Calculated properties

- C8H5ClN4 (P-1), +0.5% biaxial strain in the (001) plane: DFT (LDA) computed E_g 2.46 eV